Calculated properties

When SiCl4 adsorption on fluorinated rutile-phase GeO2(110) (5.6 F_t and 5.6 F_br per nm²) (non-dissociative adsorption, θ = 0.93 nm⁻²) is calculated with r²SCAN+rVV10 (remark: not checked against measurements; depends on the slab's thickness), the adsorption energy (negative if bound) is -0.38 eV.
We ran RPBE-D3//r²SCAN+rVV10 on SiH2(NHtBu)2 adsorbed on α-cristobalite SiO2(101) with 2.4 OSiMe3 and 2.4 OH per nm² (coverage 0.61 per nm², intact) (remark: not checked against measurements; distant slab atoms move, so it may depend on the cell's size; one of several forms of this termination) and found that its adsorption energy (negative if bound) is -0.53 eV.
We ran optB88-vdW//rev-vdW-DF2 on Ru(acac)2(CO)2 adsorbed on Ru(0001) precovered with 12.6 Si per nm² (1.59 nm² cell, acac: acetylacetonate) (remark: the same calculation in rev-vdW-DF2 missed its lab check on clean surfaces; the surface itself rearranges; an adsorbed state may be short-lived; the layer has a lower arrangement that the search missed; the search may have missed a lower arrangement of the layer) and found that its adsorption energy (negative if bound) is -0.99 eV.
We ran rev-vdW-DF2//r²SCAN+rVV10 on SiMe3(NMe2) adsorbed on aminated monoclinic HfO2(001), with 3.8 bridging NH2 and 3.8 bridging OH per nm² (non-dissociative adsorption, θ = 0.95 nm⁻²) (remark: not checked against measurements; the surface is metastable, as it has a lower form) and found that its adsorption energy (negative if bound) is -0.60 eV.
We ran RPBE on atomic Cl adsorbed on Ir(111), with a quarter layer of O in fcc hollows (2×2) (surface concentration 0.98E14 cm-2) (remark: not checked against measurements) and found that its adsorption energy (negative if bound) is -2.44 eV and its adsorption energy (against half a free Cl2 molecule) is -1.15 eV.
When SiH3(NiPr2) adsorbed on fluorinated α-Al2O3(0001), with 15.3 bridging F per nm² (coverage 0.73 per nm², intact) is calculated with HSE06-D3//r²SCAN+rVV10 (remark: not checked against measurements), the adsorption energy (negative if bound) is -0.54 eV.
When SiMe3(NHSiMe3) adsorbed on amorphous Si3N4 with 4.3 NH2 and 4.3 NH per nm² (non-dissociative adsorption, θ = 0.86 nm⁻²) is calculated with RPBE-D3//r²SCAN+rVV10 (remark: not checked against measurements; one small patch, and a learned potential made the glass; the surface is metastable, as it has a lower form), the adsorption energy (negative if bound) is -0.88 eV.
When SiCl4 adsorbed on the hydroxylated anatase TiO2 (001) surface (4.7 terminal OH nm⁻²) (non-dissociative adsorption, θ = 0.78 nm⁻²) is calculated with r²SCAN+rVV10 (remark: not checked against measurements; the real surface's reconstruction is left out), the adsorption energy (negative if bound) is -0.75 eV.
We ran rev-vdW-DF2//r²SCAN+rVV10 on HfF4 adsorbate on dimerized Si0.5Ge0.5(100), 2×1 reconstruction, every dimer atom carrying exactly one H (non-dissociative adsorption, θ = 0.82 nm⁻²) (remark: not checked against measurements; one random arrangement of the alloy) and found that its adsorption energy (negative if bound) is -0.45 eV.
When Ta(NMe2)5 adsorbed on Si(100)-(2×1), with one F on each dimer atom (non-dissociative adsorption, θ = 0.85 nm⁻²) is calculated with ωB97M-V//r²SCAN+rVV10 (remark: not checked against measurements; at best metastable, as a reacted form is lower in r2SCAN+rVV10), the adsorption energy (negative if bound) is -1.21 eV.
We ran RPA@PBEsol//r²SCAN+rVV10 on AlCl3 adsorbed on bare C(100)-(2×1), symmetric-dimer reconstruction (non-dissociative adsorption, θ = 0.99 nm⁻²) (remark: not checked against measurements; partly dissociated, with a bond stretched by over 18%; counts from the monomer, though the vapour can be largely dimers) and found that its adsorption energy (negative if bound) is -1.89 eV.
We ran r²SCAN+rVV10//rev-vdW-DF2 on WF6 on W(110) (remark: the same calculation in rev-vdW-DF2 missed its lab check; an adsorbed state has a lower form, perhaps behind a barrier; some starts fell apart, so it may be short-lived) and found that its adsorption energy (negative if bound) is -1.62 eV and its formation energy (against W(s), HF(g) and H2(g)) is -4.55 eV.
We ran rev-vdW-DF2 on BCl3 adsorbed on the clean NiSi(010) surface, indexed in the Pnma setting with b shortest (non-dissociative adsorption, θ = 0.89 nm⁻²) (remark: not checked against measurements; the thin slab distorts; the surface is metastable, as it has a lower form; at best metastable, as a reacted form is lower in r2SCAN+rVV10) and found that its adsorption energy (negative if bound) is -1.39 eV.
We ran RPBE//rev-vdW-DF2 on CH3Cl surface species on a CoSi2(111) slab with silicon termination (remark: the same calculation in rev-vdW-DF2 missed its lab check) and found that its adsorption energy (negative if bound) is 0.11 eV and its formation energy (against CH4(g), HCl(g) and H2(g)) is 1.05 eV.
We ran rev-vdW-DF2//r²SCAN+rVV10 on trisilylamine adsorbed on a free monolayer of h-BN (coverage 0.74 per nm², intact) (remark: not checked against measurements) and found that its adsorption energy (negative if bound) is -0.48 eV.
When WF6 on O-precovered Mo(110) (half monolayer, threefold hollows, 2×1 periodicity) (non-dissociative adsorption, θ = 0.89 nm⁻²) is calculated with vdW-DF2 (remark: not checked against measurements), the adsorption energy (negative if bound) is -0.34 eV.